{"formula": "Y2Ru", "sg": "P-62m", "xc": "DFT-r2SCAN", "worst-axis resistivity scaling figure of merit ρ_0 × λ [×10⁻¹⁶ Ω m²]": 87.3}
{"formula": "Cs₂LiIrH₆", "sg": "P3̄m1", "xc": "DFT-r2SCAN", "electron effective mass [m_0]": 0.82}
{"formula": "Li₇MoO₆", "sg": "P1", "xc": "DFT-HSE06", "maximum absolute site-projected moment within Mo spheres [μB]": 0.51}
{"formula": "high-pressure caesium pentaborate", "xc": "DFT-r2SCAN", "K/μ": 1.29, "longitudinal sound velocity v_L [km/s]": 5.62, "shear wave velocity [km/s]": 3.47, "Debye sound velocity v_D [km/s]": 3.83, "Debye temperature [K]": 506, "minimum lattice thermal conductivity [W/m-K]": 1.4}
{"formula": "Ce₂ZrTiN₅", "sg": "Cmc2₁", "xc": "DFT-r2SCAN", "volume per atom [Å³/atom]": 13.3}
{"formula": "Ba₃MnS₅", "sg": "I4/mcm", "xc": "r²SCAN+rVV10", "largest on-site spin moment (sphere-integrated) [μB]": 2.69}
{"formula": "YTeO₃(NO₃)", "sg": "Cmce", "xc": "r²SCAN+rVV10 shifted to the HSE06 gap", "direct optical absorption onset E_onset at 1 μm⁻¹ [eV]": 4.40, "calculated optical absorption onset relative to E_g [eV]": 0.19, "direct optical absorption onset E_onset at 10 μm⁻¹ [eV]": 4.48, "absorption coefficient at 589 nm from direct transitions [per μm]": 0.00, "ideal solar cell efficiency for a 0.5 μm thick absorber with direct absorption only [%]": 0.0}
{"formula": "Cu₂GeTeSe₂", "sg": "Imm2", "xc": "DFT-r2SCAN", "volume per atom [Å³/atom]": 23.2}